Formula; Symmetry; Method; Remark; Result
Al2Cu3Ag2; P3m1, no. 156; optB88-vdW; doubtful: the k-mesh, or the interpolation on it, may be too coarse; electronic DOS in a window of about ±0.4 eV centered on the Fermi energy 0.250 states/eV per atom
Mg4SiGeO8; P3m1, no. 156; r2SCAN; -; "transverse sound velocity v_t of the polycrystalline aggregate 4.399 km s⁻¹; Debye temperature Θ_D from the average sound velocity 660.4 K"